When GeSiH$_{6}$Br$_{2}$ (P$\bar{1}$) is calculated with r2SCAN+D4, the volume is 17 Å³ per atom.